{"formula": "SrLa4Co2 intermetallic", "sg": "P-1", "xc": "r2SCAN", "resistivity times mean free path along worst axis [×10⁻¹⁶ Ω m²]": 60.5}
{"formula": "barium gallium zirconium selenide (Ba2GaZrSe5)", "sg": "Cmc21", "xc": "r2SCAN+rVV10", "energy of formation [eV per atom]": -1.71}
{"formula": "HfZr2Rh intermetallic", "sg": "P4/mmm", "xc": "r2SCAN", "interband ε2 (3 eV)": 12, "interband ε2 (5 eV)": 9.2}
{"formula": "Ca2RhIr3Sn4 intermetallic", "sg": "P-4m2", "xc": "r2SCAN", "reflectance (450 nm) [%]": 49, "reflectance (550 nm) [%]": 56, "reflectance (633 nm) [%]": 61, "reflectance (650 nm) [%]": 62}